Computed values

Task: estimate the DFT (r2SCAN) result for Be on In's site at the In core of the perfect 60° dislocation in InP [F-43m] (Burgers vector 1/2⟨110⟩, line along ⟨110⟩, glide plane (111), core structure: glide set, with a 5/7 ring and a single period, one defect per 16.7 Å of line).
Answer: distance from Be to its nearest atom (at the core, charge -1) 2.18 Å, Löwdin charge of Be (at the core, charge -1) 1.39 e, distance of its best site from the core's centre (charge -1) 4.6 Å and excess Voronoi volume of its best site in the clean core (charge -1) -5.5 %

Q: What does DFT (r2SCAN) give for Be substituting for Si at the 30° Shockley partial in silicon (Si) [Fd3̄m, No. 227] (Burgers vector 1/6⟨112⟩, line along ⟨110⟩, glide plane (111), core structure: glide set, with its core atoms paired along the line, one defect per 15.4 Å of line)?
A: The distance from Be to its nearest atom (in the bulk, charge -2) is 2.21 Å and the Löwdin charge of Be (in the bulk, charge -2) is 1.36 e.